Computed values

With RPBE//rev-vdW-DF2, we obtain for *CH2CH + *O → *CH2C + *OH on Ir(100) (remark: not checked against measurements) a surface reaction energy ΔE, each adsorbate in its own cell of -0.33 eV.